[r2SCAN on HSE06 geometries] ZrSiO4 in I41/amd, F on O's site next to La on Zr's site, charge +1, spin 1/2, about C1 symmetry, nucleus: O with 1 Si at 1.66 Å and 2 Zr at 2.21 to 2.30 Å, 2.26 Å from the atom with the most spin (remark: the defect's images may have set the spin's place; in a test radical the isotropic part was over 25% off the all-electron value): ¹⁷O Fermi contact term = -64.6 MHz, electron–nuclear dipolar coupling constant T for ¹⁷O (A∥ = A_iso + 2T) = -55.2 MHz
[r2SCAN on HSE06 geometries] zircon-type hafnium(IV) silicate, (Ti_Hf + V_O) complex, charge +1, spin 1/2, about Cs symmetry, nucleus: O with 1 Si at 1.65 Å, 1 Hf at 2.19 Å and 1 Ti at 2.19 Å, 2.19 Å from the atom with the most spin (remark: in a test radical the isotropic part was over 25% off the all-electron value): ¹⁷O Fermi contact term = 1.83 MHz, electron–nuclear dipolar coupling constant T for ¹⁷O (A∥ = A_iso + 2T) = -1.38 MHz
[HSE06 hybrid DFT] ordered Hf₀.₅Zr₀.₅O₂ in Pc, (N_O + W_Hf) complex, polar orthorhombic phase, Hf and Zr in alternate (001) planes, charge 0, spin 1/2, on the O site with 2 Hf and 1 Zr at a mean 2.11 Å, about C1 symmetry, nucleus: O with 1 W at 1.99 Å and 2 Zr at 2.06 to 2.20 Å, 1.99 Å from the atom with the most spin: ¹⁷O Fermi contact term = 0.56 MHz, electron–nuclear dipolar coupling constant T for ¹⁷O (A∥ = A_iso + 2T) = -6.63 MHz, ¹⁷O quadrupolar coupling constant CQ = -3.26 MHz, ηQ = 0.85, site spin magnetisation (Voronoi-cell integration) = 0.054 electrons, integrated p spin density inside the atomic PAW sphere = 0.017 electrons
[DD-PBE0 on HSE06 geometries] alpha-aluminum(III) oxide, Tc_Al center, charge +3, spin 1/2, about C1 symmetry, nucleus: O with 3 Al at 1.92 to 2.10 Å and 1 Tc at 1.97 Å, 1.97 Å from the atom with the most spin: ¹⁷O Fermi contact term = -5.35 MHz, electron–nuclear dipolar coupling constant T for ¹⁷O (A∥ = A_iso + 2T) = -8.43 MHz, ¹⁷O quadrupolar coupling constant CQ = 3.60 MHz, site spin magnetisation (Voronoi-cell integration) = 0.046 electrons
[DD-PBE0 on HSE06 geometries] monoclinic hafnium(IV) oxide, (C_O + Ti_Hf) complex, charge +1, spin 1/2, on the O site with 3 Hf at a mean 2.08 Å, about C1 symmetry, nucleus: O with 2 Hf at 2.01 to 2.02 Å and 1 Ti at 2.23 Å, 2.59 Å from the atom with the most spin (remark: this charge is never the stable one): ¹⁷O Fermi contact term = -9.96 MHz, electron–nuclear dipolar coupling constant T for ¹⁷O (A∥ = A_iso + 2T) = -5.72 MHz, site spin magnetisation (Voronoi-cell integration) = 0.040 electrons
[r2SCAN on HSE06 geometries] sinoite (disilicon dinitride oxide), (B_Si + O_N) complex, charge -1, spin 1/2, about C1 symmetry, nucleus: O with 2 Si at 1.62 to 1.63 Å, part of the defect, 2.8 Å from the atom with the most spin (remark: this charge is never the stable one; in a test radical the isotropic part was over 25% off the all-electron value): ¹⁷O Fermi contact term = -0.05 MHz, electron–nuclear dipolar coupling constant T for ¹⁷O (A∥ = A_iso + 2T) = -0.23 MHz
[HSE06 hybrid DFT] monoclinic zirconium(IV) oxide in P2₁/c, Ni_Zr center, charge 0, spin 1, about C1 symmetry, nucleus: O with 1 Ni at 1.87 Å and 2 Zr at 2.06 to 2.14 Å, 1.87 Å from the atom with the most spin (remark: a lower, rearranged state exists): ¹⁷O Fermi contact term = -3.51 MHz, electron–nuclear dipolar coupling constant T for ¹⁷O (A∥ = A_iso + 2T) = 3.05 MHz, ¹⁷O quadrupolar coupling constant CQ = -5.75 MHz, ηQ = 0.14, site spin magnetisation (Voronoi-cell integration) = -0.031 electrons, integrated p spin density inside the atomic PAW sphere = -0.028 electrons
[HSE06 hybrid DFT] cubic Y2O3 in Ia-3, N on O's site next to a vacancy of O, charge 0, spin 1/2, about C1 symmetry, nucleus: O with 4 Y at 2.18 to 2.35 Å, 6.21 Å from the atom with the most spin: ¹⁷O Fermi contact term = -9.26 MHz, electron–nuclear dipolar coupling constant T for ¹⁷O (A∥ = A_iso + 2T) = -1.40 MHz, ¹⁷O quadrupolar coupling constant CQ = -0.79 MHz, ηQ = 0.49, site spin magnetisation (Voronoi-cell integration) = 0.010 electrons, s-orbital spin population in the atom's PAW sphere = 0.001 electrons
[PBEsol on HSE06 geometries] rutile TiO2 in P42/mnm, Ir on Ti's site, charge +2, spin 3/2, about D2h symmetry, nucleus: O with 1 Ir at 1.90 Å and 2 Ti at 2.06 Å, 1.9 Å from the atom with the most spin, mean of 4 alike: ¹⁷O Fermi contact term = -2.56 MHz, electron–nuclear dipolar coupling constant T for ¹⁷O (A∥ = A_iso + 2T) = 6.85 MHz, ¹⁷O quadrupolar coupling constant CQ = -3.38 MHz, site spin magnetisation (Voronoi-cell integration) = 0.260 electrons
[HSE06 hybrid DFT] monoclinic gallium sesquioxide, (C_O + Si_Ga) complex, charge 0, spin 1/2, on the Ga site with 4 O at a mean 1.84 Å and the O site with 3 Ga at a mean 1.87 Å, about C1 symmetry, nucleus: O with 1 Si at 1.67 Å and 2 Ga at 2.01 to 2.06 Å, 2.8 Å from the atom with the most spin: ¹⁷O Fermi contact term = -9.39 MHz, electron–nuclear dipolar coupling constant T for ¹⁷O (A∥ = A_iso + 2T) = -3.90 MHz, ¹⁷O quadrupolar coupling constant CQ = 4.62 MHz, ηQ = 0.63, site spin magnetisation (Voronoi-cell integration) = 0.023 electrons, s-orbital spin population in the atom's PAW sphere = 0.001 electrons
[PBEsol on HSE06 geometries] indium gallium zinc oxide in P2/m, (Li_Zn + Zn_Ga) complex, Ga and Zn ordered in rows, charge +1, spin 3/2, about C1 symmetry, nucleus: O with 1 Ga at 1.92 Å, 1 Li at 2.00 Å and 1 Zn at 2.05 Å, 3.34 Å from the atom with the most spin: ¹⁷O Fermi contact term = -7.40 MHz, electron–nuclear dipolar coupling constant T for ¹⁷O (A∥ = A_iso + 2T) = -24.6 MHz, ¹⁷O quadrupolar coupling constant CQ = -6.09 MHz, site spin magnetisation (Voronoi-cell integration) = 0.519 electrons
[DD-PBE0 on HSE06 geometries] hexagonal lanthanum sesquioxide, vanadium atom occupying a lanthanum lattice site, charge +1, spin 1/2, about Cs symmetry, nucleus: O with 1 V at 1.83 Å and 3 La at 2.41 Å, 1.83 Å from the atom with the most spin: ¹⁷O Fermi contact term = 0.05 MHz, electron–nuclear dipolar coupling constant T for ¹⁷O (A∥ = A_iso + 2T) = -9.09 MHz, ¹⁷O quadrupolar coupling constant CQ = -2.61 MHz, site spin magnetisation (Voronoi-cell integration) = 0.035 electrons
[r2SCAN on HSE06 geometries] wurtzite zinc monoxide, (S_O + V_Zn) complex, charge +1, spin 1/2, about C1 symmetry, nucleus: O with 4 Zn at 1.92 to 1.99 Å, 3.15 Å from the atom with the most spin (remark: in a test radical the isotropic part was over 25% off the all-electron value): ¹⁷O Fermi contact term = -7.25 MHz, electron–nuclear dipolar coupling constant T for ¹⁷O (A∥ = A_iso + 2T) = -3.79 MHz
[HSE06 hybrid DFT] c-diindium trioxide, (N_O + Ti_In) complex, charge +3, spin 1/2, on the In site with 6 O at a mean 2.19 Å, about C1 symmetry, nucleus: O with 1 N at 1.34 Å and 1 Ti at 1.98 Å, 1.34 Å from the atom with the most spin: ¹⁷O Fermi contact term = -27.3 MHz, electron–nuclear dipolar coupling constant T for ¹⁷O (A∥ = A_iso + 2T) = -47.0 MHz, ¹⁷O quadrupolar coupling constant CQ = -9.32 MHz, ηQ = 0.46, site spin magnetisation (Voronoi-cell integration) = 0.270 electrons, s-orbital spin population in the atom's PAW sphere = 0.005 electrons
[HSE06 hybrid DFT] rutile tin(IV) oxide in P4₂/mnm, (Al_Sn + F_O) complex, charge +1, spin 1/2, about Cs symmetry, nucleus: O with 1 Al at 1.93 Å and 2 Sn at 2.09 to 2.11 Å, 2.66 Å from the atom with the most spin, mean of 2 alike: ¹⁷O Fermi contact term = -8.16 MHz, electron–nuclear dipolar coupling constant T for ¹⁷O (A∥ = A_iso + 2T) = -8.63 MHz, ¹⁷O quadrupolar coupling constant CQ = 5.88 MHz, ηQ = 0.10, site spin magnetisation (Voronoi-cell integration) = 0.048 electrons, s-orbital spin population in the atom's PAW sphere = 0.001 electrons
[r2SCAN on HSE06 geometries] rock-salt magnesium monoxide, (Li_Mg + Li_Mg) complex, charge -1, spin 1/2, about C2v symmetry, nucleus: O with 6 Mg at 2.10 to 2.17 Å, 2.78 Å from the atom with the most spin (remark: HSE06, which gave the structure, may spread the hole too far; in a test radical the isotropic part was over 25% off the all-electron value): ¹⁷O Fermi contact term = -16.4 MHz, electron–nuclear dipolar coupling constant T for ¹⁷O (A∥ = A_iso + 2T) = -18.2 MHz